1. amorphous SiO₂ with 4.1×10¹⁴ OH/cm², bis(ethylcyclopentadienyl)ruthenium adsorbed on a full inhibitor layer of bis(dimethylamino)dimethylsilane (bound by SiMe2(NMe2)2 + H* → SiC4H12N* + C2H7N; 2.1 per nm²), supercell area 1.45 nm², p_gas = 10 Pa: transition-state theory on rev-vdW-DF2//r2SCAN+rVV10 (remark: not checked against measurements; one patch of a glass that a learned potential made; the slab has a lower form; with estimated vibrations) log₁₀ of the equilibrium fractional surface coverage of the undissociated molecule at 250 °C, reactions excluded -8.0